Simulation summary

| Crystal | Symmetry | Case | Theory | Calculated widest gap in the density of states around EF [eV] | Calculated E_gap (HOMO-LUMO) [eV] | expt. |
|---|---|---|---|---|---|---|
| Al2In2N7OSc4 | No. 8 | middle pair | N12 | 0.959 | 0.000 | - |
| NbO5P | No. 129 | tantalum-for-niobium substitution (Ta_Nb), 1 in 4 | DSH | 6.156 | 6.156 | - |
| As7B3Ga4 | No. 8 | lead-for-gallium substitution (Pb_Ga) (site 3 of 4), 1 in 12 | HSE06 | 0.661 | 0.000 | - |
| InNbO4 | P2/c | La substituting for Nb, 1 in 4 | AM05 | 2.942 | 0.000 | - |
| Cs7F15Fe4 | No. 14 | gallium-for-iron substitution (Ga_Fe) (site 1 of 2), 1 in 8 | PBEsol+SOC | 0.895 | 0.000 | - |
| cubic BaO3Sn | No. 221 | arsenic-for-tin substitution (As_Sn), 1 in 7 | r2SCAN | 0.639 | 0.000 | undoped BaO3Sn (perovskite, Pm-3m): band gap 3.1 eV |
| Br2CdCl2Rb2 | No. 139 | - | HSE06 | 4.075 | 4.075 | - |
| GaI6Tl2Y | No. 146 | neutral interstitial hydrogen atom (H_i), 30-atom cell | vdW-DF-cx | 1.186 | 0.452 | - |